Q: What does DFT-r2SCAN give for GaCa2Si (Amm2, #38)?
A: The n(Ga 4s) per atom summed over filled states is 1.4, the EF-referenced center of mass of the occupied Ga 4s partial DOS is -6.11 eV, the n(Ga 4p) per atom summed over filled states is 2.9, the EF-referenced center of mass of the occupied Ga 4p partial DOS is -1.93 eV, the n(Si 3p) per atom summed over filled states is 3.7 and the EF-referenced center of mass of the occupied Si 3p partial DOS is -1.97 eV.

Task: estimate the DFT-r2SCAN result for Al14Mg13 (Im-3m, #229).
Answer: ⟨V_Bader⟩(Mg) 7.5 Å³ and ⟨V_Bader⟩(Al) 26.6 Å³

Task: estimate the DFT-r2SCAN result for Au3PdCa3 (C2/m, #12).
Answer: atomic volume 23.6 Å³/atom

Q: What does r²SCAN+rVV10 give for C19H16BrNO (P21, #4)?
A: The absolute value of the nuclear quadrupole coupling constant of nitrogen is 2.54 MHz, the max. NQR freq. (N) is 2.01 MHz, the main component Vzz of the EFG tensor at Br is 73.1 ×10²¹ V/m², the (Vxx − Vyy)/Vzz at the Br site is 0.09, the absolute value of the nuclear quadrupole coupling constant of bromine is 546 MHz and the max. NQR freq. (Br) is 273 MHz.

Q: What does DFT-r2SCAN give for Ni14CuGe (Amm2)?
A: The resistivity × MFP, worst axis is 11.6 ×10⁻¹⁶ Ω m² and the degree of transport spin polarisation is 46 %.

Q: What does DFT-r2SCAN give for Au2NiAl (P4/mmm)?
A: The formation energy per atom is -0.24 eV/atom.

Task: estimate the r²SCAN+rVV10 result for InCu2Te3 (Imm2, #44).
Answer: resistivity × MFP, worst axis 32.2 ×10⁻¹⁶ Ω m²

Q: What does DFT-r2SCAN give for La2LiRbO4 (Cmcm, #63)?
A: The n(Rb 4p) per atom summed over filled states is 5.9, the band center ε_4p − E_VBM of occupied Rb states is -9.82 eV, the n(La 5d) per atom summed over filled states is 1.2, the band center ε_5d − E_VBM of occupied La states is -1.57 eV, the n(La 4f) per atom summed over filled states is 0.2 and the band center ε_4f − E_VBM of occupied La states is -0.74 eV.